DFT results

According to HSE06 on r²SCAN geometries, an In atom (with a share of the trapped electrons; neighbours O at 2.11, 2.15, 2.17 and 2.18 Å; nearest metal Ga at 3.03 Å; 1.98 Å from the defect) at an O vacancy (charge 0; the missing O was bonded to 2 In and 1 Ga; nearest metals Ga at 1.7 Å, In at 2.0 Å, In at 2.5 Å, Zn at 2.9 Å and In at 3.0 Å) in amorphous InGaZnO4 cooled from the melt at 270 K/ps (remark: such values missed their lab check, which had only other elements; a learned potential made the glass) has a QCC C_Q for In-115 of -129 MHz and a quadrupolar asymmetry of 0.47.